Simulation summary

rev-vdW-DF2 predicts that CH3C(CH2)NH2* → CH3C(CH)NH2* + H* on θ-CuAl2(101) (Al/Cu-terminated) (remark: not checked against measurements) has a ΔEr (each adsorbed species calculated separately) of -0.04 eV.
DFT-HSE06 predicts that a defect pair of an interstitial O atom and substitutional S in silicon (lowest-energy configuration for each charge state) has a ΔEf (q = +2, EF = E_VBM) at a hydrostatic volume change ΔV/V0 = -1.5% of 102 meV, a ΔEf (q = +2, EF = E_VBM) at a hydrostatic volume change ΔV/V0 = +1.5% of -101 meV, a change in defect formation energy at -2% biaxial strain in the (001) plane, most favorable orientation, charge state +2, Fermi level at the VBM of 344 meV, a change in defect formation energy at +2% biaxial strain in the (001) plane, most favorable orientation, charge state +2, Fermi level at the VBM of 148 meV, a formation enthalpy change of the defect in charge state +2 with uniaxial loading along [110] to -1% strain, preferred orientation, Fermi energy at the valence-band edge of 135 meV and a formation enthalpy change of the defect in charge state +2 with uniaxial loading along [110] to +1% strain, preferred orientation, Fermi energy at the valence-band edge of -14 meV.
DD-PBE0 + transition-state theory with r2SCAN prefactors gives an O vacancy in amorphous In2O3 (180-atom sample no. 6) (remark: a learned potential made the glass; not checked against measurements; corrected for the glass's own relaxation) a lg(D / cm² s⁻¹) at 100 °C for q = +2 of -16.9.
LC-ωPBE-D3(BJ)/SMD//B3LYP-D4 with no outer waters predicts that the aqueous conversion of [Cd(C2HO4)(H2O)5]⁺ (octahedral, singlet, ligand bound by 1 carboxyl O, protonated at carboxyl O) to [Cd(C2HO4)(H2O)6]⁺ (pentagonal bipyramidal, singlet, ligand bound by 1 carboxyl O, protonated at carboxyl O) (balanced by liquid water; ligand, in any protonation state: oxalate) (remark: not checked against measurements) has a standard-state Gibbs free energy change (25 °C) of 14.8 kJ/mol.
transition-state theory on r2SCAN+rVV10 predicts that the etch step (*C)3Si• + COF2(g) → (*C)3SiF + COF(g) (the dangling bond taking F from COF2) on H-terminated 4H-SiC(0001) (one H per surface Si atom) (cell area 0.98 nm²) (remark: this method missed its lab check on barriers; on the hexagonally stacked one of this polytype's two terraces; semilocal DFT tends to lower or remove radicals' barriers) has a log base 10 of the number of barrier crossings per second per open site from the gas at 25 °C and 1 Torr of -9.8, a log base 10 of the number of barrier crossings per second per open site from the gas at 250 °C and 1 Torr of -4.3, a log base 10 of the number of barrier crossings per second per open site from the gas at 600 °C and 1 Torr of -1.1, a log10 k (k in s⁻¹, reaction from the adsorbed state, 25 °C) of -1.7 and a log10 k (k in s⁻¹, reaction from the adsorbed state, 250 °C) of 4.5.
ωB97X-D3(BJ) predicts that the gas-phase ligand exchange Ni(acac)2 + AlH(CH3)2 → NiH(acac) + Al(acac)(CH3)2 (acac: acetylacetonate) has a r(Al-H) for the reacting bond of reactant 2 of 1.59 Å, a Mayer bond order (MBO) of the reactive Al–H bond in the second reactant of 0.94 and an aluminum partial charge in reactant 2 (Hirshfeld scheme) of 0.55 e.
HSE06 on HSE06+D3(BJ) geometries predicts that a Hf atom (bonded to 5 O at 1.95 to 2.31 Å and 1 S at 2.52 Å; 2.3 Å from the defect's centre; 2.2 Å into the amorphous HfO2 from the interface) at an O vacancy (charge 0; 1.1 Å into the amorphous HfO2 from the interface) in a stack of amorphous HfO2 on monolayer MoS2 (remark: one small model of the interface; includes a wider rearrangement of the stack; atoms move off their sites) has a net charge on Hf from ground-state IAO population analysis of 1.38 e.
HISS predicts that a substitutional Na impurity at the Al site in aluminum nitride (overall spin moment 1 μB when the defect charge is -1, 0 μB when it is -2) (remark: such barriers missed their lab check, and real ones can be far lower) has a Marcus hole-capture barrier, q = -2 of 0.56 eV.
harmonic transition-state theory on rev-vdW-DF2 gives the reaction CoCp(CO)2* → Co(cyclo[CCHCHCHCH])(CO)2* + H* on Co/Si-terminated CoSi(100) precovered with 5.1 I per nm² (supercell area of 1.56 nm²) (remark: this method missed its lab check on clean surfaces' barriers; the barrier may be too high, as the path starts above the reactants' lowest state; may be too fast, as any rise to the separated fragments isn't counted) a log10 of the forward rate constant in s⁻¹ at 200 °C of 6.9, a log10 of the forward rate constant in s⁻¹ at 300 °C of 7.9, a log10 of the forward rate constant in s⁻¹ at 400 °C of 8.7 and a log10 of the unblocked reaction probability per gas-surface encounter at 300 °C (no blocking by the layer) of -7.0.
RPBE//r2SCAN+rVV10 predicts that the etch step *PH2 + *PH → *P + PH3(g) (PH3 forming from PH2 and a neighbouring PH; once the site has reacted with 3 HCl) on bare (110) facet of InP (1.47 nm² supercell) (remark: not checked against measurements; a better way to the gas may need less; a higher saddle may lie on the way; the initial surface may have a lower form; the reference surface relaxed to a lower form; the saddle covers only a later part of the step) has an overall barrier including desorption (largest rise from any state to a later one) of 0.84 eV.
optB88-vdW//rev-vdW-DF2 predicts that the reaction SiCl4* → SiCl3* + Cl* on Si-terminated PtSi(011) (axes b < a < c) precovered with 5.1 Cl per nm² (supercell area of 1.58 nm²) (remark: not checked against measurements; the surface itself rearranges; the layer rearranges into a higher form than its reference, and a lower one may exist) has a ΔEr (each adsorbed species calculated separately) of 1.07 eV.
HSE06 on r2SCAN geometries gives an O atom (bonded to 1 In and 2 Ga at 1.82 to 2.10 Å) (the highest in coupling of 3 such) in amorphous oxide with a metal composition of In:Ga:Zn = 1:2:1 (quenched sample no. 5, free of defects) (remark: such values missed their lab check; a learned potential made the glass) an electric quadrupole coupling constant C_Q of the O-17 nucleus of 5.82 MHz.
PBE0-D3(BJ)//ωB97X-D3(BJ) predicts that the gas-phase dissociative ionization e⁻ + Ge(dmae)2 → Ge(dmae)⁺ + dmae + 2 e⁻ (dmae: 2-dimethylaminoethoxo) (remark: not checked against measurements) has a thermodynamic threshold energy at 0 K of 9.16 eV.
r2SCAN molecular dynamics predicts that the recoil ejection of Al from the surface of O/Al(111) at a coverage of 14.5 atoms/nm² (Al kicked along the outward surface normal with 10.19 eV, bonded by 9 Al-Al and 3 Al-O bonds, 0.72 Å beneath the topmost atom, 0.83 nm² supercell, T = 0 K, single trajectory) has a restoring force on Al at 6.4 fs of 1.62 eV/Å, a restoring force on Al at 13.06 fs of 0.46 eV/Å, a restoring force on Al at 18.69 fs of 1.81 eV/Å, a restoring force on Al at 25.83 fs of 4.00 eV/Å, a restoring force on Al at 32.57 fs of 3.45 eV/Å and a restoring force on Al at 42.06 fs of 2.47 eV/Å.
HSE06 ΔSCF on r2SCAN+rVV10 geometries predicts that a C atom (bonded to O and 2 C) of intact adsorbed hexafluoroacetylacetone (enol) on fluorinated monoclinic HfO2(001), with 7.6 bridging F per nm² (coverage 0.95 per nm²) (remark: its lab check passed, but had no case like this; one of several forms of this termination; the surface is metastable, as it has a lower form; at best metastable, as a reacted form is lower) has a C 1s BE (vs. E_vac of the adsorbate-free surface, one-point calibration to experiment) of 292.48 eV.
DFT-r2SCAN gives a Ga atom (bonded to 4 O at 1.81 to 1.86 Å) in amorphous oxide with a metal composition of In:Ga:Zn = 1:3:6 (quenched sample no. 7, free of defects) (remark: such values missed their lab check; a learned potential made the glass) a C_Q(⁷¹Ga) of -12.9 MHz and a quadrupole asymmetry parameter η of 0.24.
ωB97M-V/SMD//B3LYP-D4 predicts that the oxidation of the Ga–P bond in the GaP cluster model Ga(OH)2(H2O)-PH2 by H2O2 in aqueous solution (etchant conc. 1 M, multistep oxidation, 0 extra explicit H2O) (remark: this method missed its lab check; includes the metal's uptake of water; the metal may hold too few waters) has a Gibbs energy change ΔG for forming the prereaction complex from the separated reactants at 25 °C of 7.7 kJ/mol, a Gibbs energy of the first transition state relative to the separated reactants (Ga-O forms, Ga-O breaks and H transfer, 25 °C) of 63.4 kJ/mol, a relative free energy ΔG of IM1 at 25 °C (bond still intact, new ligand other than water at the metal centre, separated reactants taken as zero) of 10.0 kJ/mol, a free energy of the second transition state (3 hydrogen transfers) with respect to the isolated reactants at 25 °C of 91.2 kJ/mol, a ΔG(separated reactants → Int2) at 25 °C, with the bond still intact and a new ligand other than water on the metal of 27.0 kJ/mol and a relative Gibbs energy of the post-reaction complex (25 °C, separated reactants as zero) of -346.2 kJ/mol.
r2SCAN+rVV10 predicts that the reaction O-H* + YCp3 → O-Y(C5H5)2* + CpH (first ligand exchange) on hydroxylated bixbyite Y2O3(111) with 3.1 bridging OH/nm² (1.94 nm² supercell) has a d(H–C) at the TS (bond formed) of 1.27 Å, a d(Y–O) at the TS (bond formed) of 3.52 Å, a TS bond length of the O–H bond that is cleaved of 1.42 Å, a length of the shortest of 5 scissile Y–C bonds in the TS geometry of 3.02 Å, a TS bond length r(Y–C), longest of 5 bonds broken in the reaction of 4.40 Å and a lower bound on the magnitude of the imaginary frequency at the transition state of 689 cm^-1.
r2SCAN on HSE06 geometries gives B on Mg's site next to Li on Mg's site in MgO (space group Fm-3m) (charge -1, spin 1/2, about Cs symmetry, nucleus: O with 1 B at 1.58 Å and 5 Mg at 2.08 to 2.36 Å, 1.58 Å from the atom with the most spin) (remark: in a test radical the isotropic part was over 25% off the all-electron value) a ¹⁷O Fermi contact term of -74.1 MHz and an anisotropic part b of the ¹⁷O hyperfine interaction (A∥ = a_iso + 2b) of -5.50 MHz.
PBEsol ΔSCF on HSE06 geometries gives an O atom (bonded to 2 Si at 1.59 Å with an angle of 164°; 5.7 Å from the defect's centre; 5.9 Å into the amorphous SiO2 from the other interface) at interstitial H (charge +1; 4.8 Å into the amorphous SiO2 from the interface) in a stack of Si(001)–SiO2 interface subjected to a biaxial compression of 1.5% (remark: atoms' shifts narrowly missed their lab check; one small model of the interface) an O 1s chemical shift from the average binding energy in the bulk-like region of the amorphous SiO2 in the absence of the defect of 0.45 eV, an initial-state term of the O 1s XPS chemical shift, measured from the mean peak position within the amorphous SiO2 layer of the model without the defect of 0.37 eV and an O 1s binding energy shift arising from final-state effects, relative to the average line inside the amorphous SiO2 in the absence of the defect of 0.08 eV.
RPBE on r2SCAN geometries gives a substitutional Y impurity at the Hf site in hafnium nitride (space group Fm-3m, no. 225) (remark: not checked against measurements) a solution energy of Y relative to bulk Y and bulk Hf of -0.12 eV.
DFT (LDA) gives layered hexagonal phase of AlN containing calcium at 16.7% and titanium at 16.7% of the cation sites, constrained to stay flat (lattice-matched in plane to wurtzite (0001), biaxially strained by 0%, one SQS supercell (Al32Ca8Ti8N48)) (remark: not checked against measurements) an a-axis length of 3.229 Å and a lattice constant c of 4.459 Å.
ωB97M-V/SMD//B3LYP-D4 predicts that the intermediate in the aqueous cleavage of the Si-O bond of Si(OH)3-OC(O)CH3 (a cluster model of deposited SiO2) by F⁻ (3 further explicit waters, etchant at 1 mol/L, associative path; at this point: adduct) has a Si-O WBO (bond to leaving group) of 0.39, a central Si atomic charge (IAO) of 1.91 e, an IAO atomic charge on the departing O atom of -0.66 e and a Si–F Wiberg index for the newly created bond of 0.51.
DFT-r2SCAN predicts that diffusion of the Ga_Sc-V_Sc complex in C-type scandia (path: the lowest for long-range travel, charge -3) (remark: a rival form or path lies close; not checked against measurements) has a pressure derivative of the migration barrier, dE_m/dP of -2.3 Å3, a strain derivative of the migration barrier for biaxial strain in the (001) plane (tensile positive), minimum over orientations of -28 meV/%, a strain derivative of the migration barrier for biaxial strain in the (001) plane (tensile positive), maximum over orientations of 141 meV/%, a lower limit over orientations of the slope of hopping barrier versus tensile strain, uniaxial loading along [110] of -52 meV/% and a largest (most positive) strain coefficient of the migration energy among orientations, under uniaxial tension along [110] of 98 meV/%.
LC-ωPBE-D3(BJ)/SMD//B3LYP-D4 predicts that Ga–O bond cleavage in Ga(OH)F(H2O)-OGa(OH)2(H2O) (a cluster model of Ga2O3) by HF2⁻ in aqueous solution (3 extra explicit H2O, [etchant] = 1 M, incoming ligand coordinates to the metal first) (remark: this method missed its lab check; includes the metal's uptake of water; the metal may hold too few waters; forms with a further bridge, which can be much lower, were left out) has a Gibbs energy change ΔG for forming the prereaction complex from the separated reactants at 25 °C of -8.0 kJ/mol and a G_rel of the 1st TS (forming Ga–F bond, 25 °C, zero at separated reactants) of 17.3 kJ/mol.
optB88-vdW on rev-vdW-DF2 geometries gives an ordered monolayer of the phosphonic acid C12H24F3O3P (R-PO(OH)2 → RPO3H* + ½ H2, R = 12,12,12-trifluorododecyl) on clean Pt(111) (areal density 5 nm⁻², 1-molecule supercell) (remark: not checked against measurements; noisy by about 0.05 eV) a bare-substrate work function of 5.99 eV.
DFT-r2SCAN predicts that an In atom (bonded to 6 O; to 5 O without the defect; 2.71 Å from the defect) at interstitial H (charge +1; as a hydroxyl; nearest metals Ga at 2.6 Å, Zn at 2.6 Å, In at 2.7 Å, In at 2.7 Å and In at 2.7 Å) in amorphous oxide with a metal composition of In:Ga:Zn = 2:3:1 (remark: not checked against measurements; a learned potential made the glass; the structure isn't a minimum in HSE06; includes a lasting rearrangement of the glass; without the cell's charged background, about 0.2 eV higher per unit of positive charge; with the core hole its sign may differ) has an initial-state In 1s core-level shift (CLS) from the mean In binding energy in the defect-free film of -0.23 eV and a change in the atom's initial-state In 1s binding energy on introducing the defect of -0.40 eV.
r2SCAN-D4/SMD//B3LYP-D4 with 12 explicit outer waters predicts that the reaction [Ti(H2O)6]³⁺ + C4H4O6²⁻ ⇌ [Ti(C4H4O6)(H2O)4]⁺ + 2 H2O in aqueous solution (ligand, in any protonation state: L-tartrate) (remark: the same calculation in ωB97M-V/SMD missed its lab check; the method's mean absolute error on like measurements is 2.9 log units) has a log₁₀ K_bind (25 °C) of 9.9.
HISS gives Pt on Al's site in alpha-Al2O3 (space group R-3c) (net spin 1 μB at charge 0 and 2 μB at charge -1) (remark: such values missed their lab check) a vertical PL energy, conduction band electron captured by the defect at q = 0 of 2.27 eV, a vertical photoionization energy for electron emission from charge state -1 of 5.89 eV, a vertical transition energy for radiative hole capture, initial charge state -1 of 3.55 eV and an optical ionization energy (vertical) for hole detrapping from charge 0 of 7.17 eV.
DD-r2SCAN gives N on O's site in anatase TiO2 (space group I41/amd) (net spin 0 μB at charge +7 and 1 μB at charge +6) (remark: it has rearranged away from the named sites; the same atoms are lower as another defect; one charge is never the lowest (negative U); an unsure charge correction; such values missed their lab check) a vertical PL energy, conduction band electron captured by the defect at q = +7 of 0.29 eV and a vertical photoionization energy for electron emission from charge state +6 of 3.94 eV.
LAK with a full core hole on r2SCAN geometries predicts that an O atom (neighbours In at 2.12 Å (which has 6 O), In at 2.15 Å (4 O), In at 2.22 Å (6 O), In at 2.33 Å (5 O); 2.38 Å from the defect) at an O vacancy (charge 0; the missing O was bonded to 4 In; nearest metals In at 1.6 Å, In at 1.9 Å, In at 2.0 Å, In at 2.7 Å and In at 3.6 Å) in amorphous oxide with a metal composition of In:Ga:Zn = 4:1:1 (spectral broadening 1 eV, measured ZnO peak used as the energy calibration standard) (remark: not checked against measurements; a learned potential made the glass) has a X-ray absorption cross-section σ at O K-edge peak 1 of 4 of 0.82 Mb, a maximum cross-section σ_max of O K-edge absorption peak 2 of 4 of 0.71 Mb, a peak absorption cross section σ_peak at the oxygen K edge (3rd peak out of 4) of 0.99 Mb and an oxygen K-edge X-ray absorption cross section at peak 4 of 4 of 0.30 Mb.
r2SCAN+rVV10 gives Ti-substituted Pca2₁ HfO2, 12.5% of cation sites (Hf28Ti4O64 SQS (one configuration), (001) film strained biaxially by +2%, collective polarization reversal, anions crossing the cation planes, Pbcm-mediated) a VTS per cation of 32.50 Å3 and a theoretical band gap Eg (at the transition state) of 3.1 eV.